First-principles data

compound, case, functional, remark, energy change from the hydride to a hydroxyl with two neighboring trapped electrons at charge -1 [eV]
"hydrogen interstitial defect in a-In-Al-O, In/Al = 2/1", mean over sites, HSE06, "a learned potential made the glass; not checked against measurements; some of its traps are shallow in r2SCAN, and may ionise in a larger cell", -0.50